formula; symmetry; case; functional; work function [eV]
Ni7Ga3; C2/m; (20-1) surface; DFT (r2SCAN); 4.60
Zr3N2; R-3c; (01-12) surface; r²SCAN+rVV10; 3.05
orthorhombic Sc4Sb3Te(2 0 1) surface; Cmmm; -; r²SCAN+rVV10; 3.87
orthorhombic NiGe2(3 1 1) surface; Cmce; spin-restricted; RPBE; 4.41
orthorhombic Gd4C2I5(0 1 1) surface; Immm; -; DFT (r2SCAN); 3.75
orthorhombic PrCuGe2(1 1 0) surface; Cmcm; -; DFT (r2SCAN); 3.04
orthorhombic HfTaSi(1 0 1) surface; Fmmm; -; DFT (r2SCAN); 3.74
monoclinic TaCo2B2(3 1 -1) surface; C2/m; -; DFT (r2SCAN); 4.79
monoclinic HfZr5N3(0 1 0) surface; C2/m; -; DFT (r2SCAN); 3.06
Ba3Ru2O9; R-3c; (11-26) surface; DFT (r2SCAN); 4.89
tetragonal NiRh3Zn4(1 1 0) surface; P4/mmm; spin-restricted; DFT (r2SCAN); 4.83
tetragonal Hf4NiGa(1 0 2) surface; P4/mcc; spin-restricted; DFT (PBEsol); 3.73
hexagonal ZrBe2(11-22) surface; P6/mmm; -; r²SCAN+rVV10; 3.84
orthorhombic BaPd5Sn3(0 0 1) surface; Cmcm; -; DFT (r2SCAN); 3.01
orthorhombic Mo2RuB2(2 1 0) surface; Pnnm; -; DFT (r2SCAN); 4.25
hexagonal DyPt4In4(0001) surface; P6_3/mmc; -; DFT (r2SCAN); 4.40
rhombohedral Ca2Zn7(11-20) surface; R-3m; -; DFT (r2SCAN); 3.79
Hf3P; P42/n; (101) surface; DFT (r2SCAN); 3.66
orthorhombic ScNiZn(0 4 1) surface; Cmcm; spin-restricted; DFT (r2SCAN); 3.59
monoclinic La3Nd2Sn4(1 0 0) surface; P2_1/c; -; r²SCAN+rVV10; 4.32
tetragonal Ga2AsSe(2 1 0) surface; P4/mmm; -; DFT (r2SCAN); 4.81
orthorhombic CuHf6N4(0 1 3) surface; Cmcm; -; DFT (r2SCAN); 3.88
orthorhombic BiSc3Te2(1 0 3) surface; Immm; -; r²SCAN+rVV10; 3.52
V6GeSi; Pm-3; (111) surface; DFT (r2SCAN); 3.96
orthorhombic Tb2Ni2Al(1 1 1) surface; Cmmm; spin-restricted; DFT (r2SCAN); 3.63
Mg3Ag7In2; I4/mmm; (114) surface; DFT (r2SCAN); 4.05
orthorhombic Ca2Au3As(1 1 1) surface; Cmce; -; DFT (r2SCAN); 3.97
HfTi4N4; I4/m; (310) surface; r²SCAN+rVV10; 3.11
monoclinic Ca3Mg7Pt4(1 1 2) surface; C2/m; -; DFT (r2SCAN); 3.52
orthorhombic ScRhAl(0 0 1) surface; Pnma; -; DFT (r2SCAN); 3.48
orthorhombic NbSeS(0 1 0) surface; Pnnm; -; r²SCAN+rVV10; 5.82
orthorhombic AgGa(0 1 0) surface; Pnma; -; RPBE; 3.98